Calculated properties

r2SCAN+rVV10 run on hafnium selenite (C2/m), orbitals: Hf O Se finished: Se p-projected share of the lowest unoccupied states of the isolated monolayer = 19 %